Crystal & Space group & Case & measured & Method & Remark & Result \\
\hline
Cs2I3Rb & I4/mmm & (110) facet, t_film = 7.5 Å & - & PBEsol & - & mean distance to the closest neighbouring atom 3.675 Å; extent of the slab's atomic coordinates along the surface normal 3.773 Å; shortest interatomic distance 3.580 Å \\
Ag2Al3 & C2/m & (001) facet, t_film = 10.0 Å & - & PBE & - & work function 4.15 eV \\
As2Ga2HfTi & C2 & (100) facet, t_film = 6.7 Å & - & PBE & doubtful: it includes the strain energy of another functional's geometry & surface energy σ 1.23 J/m2 \\
InGaSeTe & - & neutral Se-on-Te antisite in a sheet, 36-atom cell & - & HSE06@PBE & doubtful & conduction band minimum below the vacuum level 4.02 eV \\
Pt2S4Se2Ta & P-3m1 & P_Se, site fraction 1/8 & - & PBE+D3(BJ) & - & near-Fermi-level density of states (DOS, window half-width ≈ 0.4 eV) 0.332 states/eV per atom \\
cotunnite strontium fluoride & - & - & SrF2 (Fm-3m): formation enthalpy = -289 kcal/mol (298 K) & PBEsol & - & formation energy from the elements -3.90 eV/atom \\
TaNbW2S8 & Pmm2 & Mo substituting for W (site 2 of 2), 1 in 4 & - & rev-vdW-DF2 & doubtful & near-Fermi-level density of states (DOS, window half-width ≈ 0.4 eV) 0.421 states/eV per atom \\
C2SiTa & P3m1 & As_C (next to 4 Ta), site fraction 1/16 & - & LDA & - & near-Fermi-level density of states (DOS, window half-width ≈ 0.4 eV) 0.282 states/eV per atom \\
BiSb3Se2Te4 & Cm & neutral Sb vacancy (site 1 of 3), 30-atom cell, from the pure elements & - & PBE+D3(BJ) & - & formation energy 1.85 eV \\
Cd3S2Se & Imm2 & (010) facet, t_film = 18.8 Å & - & optB86b-vdW & - & calculated lowest direct bandgap 1.050 eV \\
GaInO6Sc2 & R3 & neutral V_O (site 2 of 2), periodic cell with 40 atoms & - & PBE & - & average nearest-neighbor outward relaxation at the defect site -0.051 Å; max. displacement of host atoms 0.526 Å \\
K2CuAs & Cmcm & - & - & PET-OMAD-S+D3(BJ) (machine-learned potential) & - & volume 24.8 Å³/atom \\